DFT results

- free-standing HfO2 slab (parent phase: monoclinic P21/c, orientation: (-111), cation layers: 6), bare, doped with 1 Ce for Hf per 44 Å² cell, dopants in the middle layers: PBEsol on r²SCAN+rVV10 geometries (remark: not checked against measurements) solution energy (taking up fluorite CeO2 and giving off monoclinic HfO2) 0.918 eV per Ce, doping-induced change in vacuum-level offset (absolute value) 0.04 eV